Within r2SCAN+rVV10//rev-vdW-DF2, CH3I* → CH3* + I* on Ir(111) (remark: the same calculation in rev-vdW-DF2 missed its lab check) is found to have an activation barrier relative to the adsorbed reactant of 0.50 eV and an Ea,app (from the gas-phase reactant) of -0.76 eV.
Hg at the Ga position in GaN (gallium mononitride) (net spin 1 μB at charge 0 and 0 μB at charge -1) was studied in DD-r2SCAN (remark: such barriers missed their lab check, and real ones can be far lower), where its Eb,n (classical, CC diagram, q = 0 before capture) equals 1.90 eV and its Eb (Marcus), hole capture, q = -1 equals 0.15 eV.
Within HISS, interstitial C in Ge (germanium) (net spin 0 μB at charge 0 and 1 μB at charge -1) (remark: the spin is unsure; a lower electronic state was found; one vibration describes it poorly; such values missed their lab check) is found to have a Huang-Rhys parameter for charge state 0, from the relaxed geometry of charge state -1 of 66, an effective vibrational energy ħΩ of the charge 0 state along the 0/-1 configuration coordinate of 16 meV, a Huang-Rhys parameter for charge state -1, from the relaxed geometry of charge state 0 of 9.4 and an effective vibrational energy ħΩ of the charge -1 state along the 0/-1 configuration coordinate of 23 meV.
the aqueous cleavage of the Zr-O bond of Zr(OH)2F-OZr(OH)3 (a cluster model of ZrO2) by H2O2 (keeping its O-O bond) (3 further explicit waters, etchant at 1 mol/L, a path on which the metal first binds the new group) was studied in PBE0-D3(BJ)/SMD//B3LYP-D4 (remark: this method missed its lab check; includes the metal's uptake of water; the metal may hold too few waters; forms with a further bridge, which can be much lower, were left out), where its Gibbs free energy of the reactant complex relative to the separated reactants at 25 °C equals -39.5 kJ/mol, its relative free energy ΔG of IM1 at 25 °C (bond still intact, new ligand other than water at the metal centre, separated reactants taken as zero) equals -40.5 kJ/mol, its ΔG‡(TS2, H transfer) measured from the separated reactants at 25 °C equals -38.0 kJ/mol, its G(INT2) − G(separated reactants) at 25 °C (bond intact, new non-aqua ligand on the metal) equals -73.0 kJ/mol, its Gibbs energy ΔG of the Zr–O bond-breaking transition state TS3 at 25 °C referenced to infinitely separated reactants equals -2.7 kJ/mol and its Gibbs free energy change from the separated reactants to the product complex at 25 °C equals -48.4 kJ/mol.
Within LDA, rocksalt-structured GaN with substitutional Yb at a cation fraction of 25% (stress-free, one quasi-random Ga36Yb12N48 cell) (remark: the same calculation in HSE06 missed its lab check; 4f levels left out) is found to have a theoretical VBM–CBM gap (counting any defect levels) of 1.59 eV.
An ordered monolayer of the phosphonic acid C12H11O3P (R-PO(OH)2 → RPO3H* + H*, R = biphenyl-4-yl, H* on a surface anion) on clean alpha-Al2O3 (0001) (2.56 molecules per nm², 1 per cell) was studied in rev-vdW-DF2 (remark: this kind of calculation missed its lab check; such changes were mostly too negative; protons moved, so the layer isn't quite the equation's product; includes a rearrangement of the surface), where its work function shift relative to the uncoated surface, from the vacuum potential step in the absence of band bending equals -0.65 eV.
Zr5ZnSb3 (P63/mcm) (r2SCAN structure) was studied in r2SCAN+SOC, where its average Fermi velocity equals 3.55 ×10⁵ m/s.
Within RPBE on rescaled rev-vdW-DF2 geometries, substitutional Al at a top-layer Sc site of the Sc-terminated ScSi(010) surface (axes c < a < b) (remark: the same calculation in rev-vdW-DF2 missed its lab check on pure metals) is found to have an E_sub (Al replacing Sc, solid Al and Sc as references) of 1.86 eV.